Calculated properties

Task: estimate the r2SCAN+rVV10 result for amorphous Ge11Se89 (remark: a learned potential made the glass).
Answer: average BEC of Ge 2.35 e and average BEC of Se -0.29 e